When the reaction Pt(MeCp)(CH3)2* → Pt(CH3)2* + (MeCp)* on Si-terminated PtSi(011) (axes b < a < c) is calculated with harmonic transition-state theory on optB88-vdW//rev-vdW-DF2 (remark: the same calculation in rev-vdW-DF2 missed its lab check on barriers; the barrier may be far too high, as the path may not begin at the reactant's lowest pose), the decadic logarithm of the forward rate coefficient in s⁻¹ at 200 °C is 6.4, the decadic logarithm of the forward rate coefficient in s⁻¹ at 300 °C is 7.5 and the decadic logarithm of the forward rate coefficient in s⁻¹ at 400 °C is 8.4. When the reaction SiH3CH3* → SiH2CH3* + H* on Si-terminated ZrSi2(021) (axes c < a < b) is calculated with harmonic transition-state theory on r2SCAN+rVV10//rev-vdW-DF2 (remark: the same calculation in rev-vdW-DF2 missed its lab check on barriers; DFT didn't follow the whole path), the decadic logarithm of the forward rate coefficient in s⁻¹ at 200 °C is 10.0, the decadic logarithm of the forward rate coefficient in s⁻¹ at 300 °C is 10.4, the decadic logarithm of the forward rate coefficient in s⁻¹ at 400 °C is 10.6, the log10 of the site-normalized backward rate constant in s⁻¹ at unit coverages, 300 °C is -2.2 and the log₁₀ of the surface reaction probability per collision from the gas phase at 300 °C is -1.4.